DFT results

AlN(0001) with every outermost Al atom capped by NH2 or NH3 in a 3:1 ratio, after MoOF4 reacts at N-H* to give N-MoOF3* and HF, reaction MoOF3* + H2 → MoHF3(OH)*, in-plane cell area 1.00 nm², pressure of the gas 10 Pa; transition-state theory on optB88-vdW//r2SCAN+rVV10 (remark: not checked against measurements; the adsorbed and transition states count from slightly different forms of the surface; the polar slab has an unscreened field; the precursor's own reaction is doubtful; the product can fall back, so it assumes a further step that takes 1 s; the reference surface relaxed to a lower form; with estimated vibrations); log10 of the net rate per site in s⁻¹, ignoring competing reactions (150 °C): -23.9; log10 of the net rate per site in s⁻¹, ignoring competing reactions (250 °C): -21.6; log10 of the net rate per site in s⁻¹, ignoring competing reactions (350 °C): -20.0; log10 of the net rate per site in s⁻¹, ignoring competing reactions (450 °C): -18.9
Si0.5Ge0.5(100) with OH on each dimer's Si and H on its Ge, on alternate sides of the row, reaction Ru(tmm)(CO)3 → Ru(tmm)(CO)2* + CO (Ru(tmm)(CO)3 = tricarbonyl(trimethylenemethane)ruthenium) at a full inhibitor layer of (dimethylamino)trimethylsilane (bound by SiMe3(NMe2) + H* → SiC3H9* + C2H7N; 3.3 per nm²), in-plane cell area 1.22 nm², pressure of the gas 10 Pa; transition-state theory on rev-vdW-DF2//r2SCAN+rVV10 (remark: not checked against measurements; from a constrained structure, not a true saddle; one random arrangement of the alloy; the final products' energy is unknown; with estimated vibrations); log10 of the net rate per site in s⁻¹, ignoring competing reactions (150 °C): -72.4; log10 of the net rate per site in s⁻¹, ignoring competing reactions (250 °C): -58.9; log10 of the net rate per site in s⁻¹, ignoring competing reactions (350 °C): -49.7
bare Cu(111) slab, reaction RuO4 → RuO3* + O* at a full inhibitor layer of butyl(dimethylamino)dimethylsilane (bound by SiMe2(nBu)(NMe2) → SiC8H20N* + ½ H2; 1.3 per nm²), in-plane cell area 1.48 nm², pressure of the gas 10 Pa; transition-state theory on r2SCAN+rVV10 (remark: not checked against measurements; the product can fall back, so it assumes a further step that takes 1 s; with estimated vibrations); log10 of the net rate per site in s⁻¹, ignoring competing reactions (150 °C): -10.7; log10 of the net rate per site in s⁻¹, ignoring competing reactions (250 °C): -8.5; log10 of the net rate per site in s⁻¹, ignoring competing reactions (350 °C): -7.0
bare W(110) slab, reaction [C6H6N]* + Hf(MeCp)2Me(OMe) → Me* + [C6H6N]Hf(MeCp)2(OMe)* (Hf(MeCp)2Me(OMe) = methoxo(methyl)bis(methylcyclopentadienyl)hafnium) at a full inhibitor layer of aniline (bound by aniline → C6H6N* + ½ H2; 2.7 per nm²), in-plane cell area 1.48 nm², pressure of the gas 10 Pa; transition-state theory on r2SCAN+rVV10 (remark: not checked against measurements; an unconfirmed saddle; with estimated vibrations); log10 of the net rate per site in s⁻¹, ignoring competing reactions (150 °C): -8.6; log10 of the net rate per site in s⁻¹, ignoring competing reactions (250 °C): -8.0; log10 of the net rate per site in s⁻¹, ignoring competing reactions (350 °C): -7.6